First-principles data

formula & space group & system & experiment & method & remark & surface energy [J/m²] \\
\hline
TiBrCl & P4/nmm & (100)-oriented surface, d_slab = 4.6 Å & - & PBEsol & doubtful: it includes the strain energy of another functional's geometry & 0.26 \\
hcp nickel & - & (10-10)-oriented surface, d_slab = 12.7 Å & Ni (Fm-3m): mean surface energy = 2.28 J/m² (crystal-vapor) & PET-OMat-S (machine-learned potential) & - & 2.06 \\
CsCl-type CdAg & - & (110)-oriented surface, d_slab = 7.0 Å & - & LDA & doubtful: it includes the strain energy of another functional's geometry & 1.05 \\
LuCsS2 & P63/mmc & (11-20)-oriented surface, d_slab = 5.9 Å & - & PET-OMAD-S (machine-learned potential) & - & 0.56 \\
PdTeSe & P21/c & (010) surface, 9.6 Å film & - & r2SCAN & doubtful: it includes the strain energy of another functional's geometry & 0.38 \\
WGeSi & Cmcm & (001)-oriented surface, d_slab = 4.6 Å & - & PET-MAD-S 1.6 (machine-learned potential) & - & 1.83 \\
SnCuAg2 & Pmn21 & (100)-oriented surface, d_slab = 9.2 Å & - & SevenNet-0 (machine-learned potential) & - & 0.61 \\
InBP2 & R3m & (11-20)-oriented surface, d_slab = 3.6 Å & - & PET-OMat-S (machine-learned potential) & - & 0.14 \\
Cs2SnI6 & Fm-3m & (111) surface, 13.9 Å film & - & MACE-MPA-0 (machine-learned potential) & - & 0.04 \\
Al7Ni & P-6m2 & (11-20)-oriented surface, d_slab = 7.1 Å & - & PBE & doubtful: it includes the strain energy of another functional's geometry & 1.03 \\
ZnMg5O6 & C2/m & (100)-oriented surface, d_slab = 19.0 Å & - & rigid-ion Morse (force field) & - & 1.10 \\
demicheleite-(I) (bismuth thioiodide) & - & (010)-oriented surface, d_slab = 6.2 Å & - & PBE+D3 & doubtful: it includes the strain energy of another functional's geometry & 0.57 \\
ZnHgSSe & R3m & (11-20)-oriented surface, d_slab = 8.1 Å & - & PBE & doubtful: it includes the strain energy of another functional's geometry & 0.20 \\
TaTiC2 & R-3m & (11-20)-oriented surface, d_slab = 7.7 Å & - & r2SCAN & doubtful: it includes the strain energy of another functional's geometry & 3.71 \\
LiSbTe2 & P-3m1 & (10-10)-oriented surface, d_slab = 3.7 Å & - & PBEsol & - & 0.46 \\
InCuAg2 & I-4m2 & (100)-oriented surface, d_slab = 8.1 Å & - & PBE+D3 & doubtful: it includes the strain energy of another functional's geometry & 1.39 \\
CsCl-type CoGa & - & (110)-oriented surface, d_slab = 12.2 Å & - & PBEsol & doubtful: it includes the strain energy of another functional's geometry & 1.76 \\
PdCo6 & C2/m & (100)-oriented surface, d_slab = 12.6 Å & - & MEAM (force field) & - & 2.13 \\
wurtzite mercury(II) sulfide & P63mc & (10-10)-oriented surface, d_slab = 14.4 Å & - & PBEsol+D3(BJ) & doubtful: it includes the strain energy of another functional's geometry & 0.43 \\
NbTaO5 & Cm & (010)-oriented surface, d_slab = 3.8 Å & - & vdW-DF-C09 & doubtful: it includes the strain energy of another functional's geometry & 0.81 \\
Zn2Hg3SeTe4 & Cm & (010)-oriented surface, d_slab = 6.7 Å & - & LDA & doubtful: it includes the strain energy of another functional's geometry & 0.38 \\
InS & Pnnm & (010) surface, 21.4 Å film & - & MACE-MPA-0 (machine-learned potential) & - & 0.64 \\
CSi2 & P-3m1 & (10-10)-oriented surface, d_slab = 5.5 Å & - & PET-OMat-S (machine-learned potential) & - & 1.36 \\
MgSr2B2O6 & C2/m & (100)-oriented surface, d_slab = 4.0 Å & - & PBEsol & doubtful: it includes the strain energy of another functional's geometry & 1.08 \\
Mo2W & Fmmm & (001)-oriented surface, d_slab = 6.6 Å & - & PBE & doubtful: it includes the strain energy of another functional's geometry & 2.91 \\
Nb2RuPt & P4/mmm & (110) surface, 8.1 Å film & - & rev-vdW-DF2 & doubtful: it includes the strain energy of another functional's geometry & 2.64 \\
GeSiO4 & P-421m & (001) surface, 16.7 Å film & - & PET-OMat-S (machine-learned potential) & - & 2.31 \\
Ta2NbSi6 & C222 & (001) surface, 13.2 Å film & - & PET-OMAD-S (machine-learned potential) & - & 2.29 \\
MgCdZnO3 & P3m1 & (11-20) surface, 8.4 Å film & - & MACE-MPA-0 (machine-learned potential) & - & 0.83 \\
MoHfCN & P3m1 & (11-20)-oriented surface, d_slab = 7.4 Å & - & SevenNet-l3i5 (machine-learned potential) & - & 2.11 \\
ordered Ta0.5Nb0.5C & R-3m & (10-10)-oriented surface, d_slab = 5.5 Å & - & PBE & - & 3.16 \\
CrTiC2 & R-3m & (10-10)-oriented surface, d_slab = 3.4 Å & - & PBE & doubtful & 2.60 \\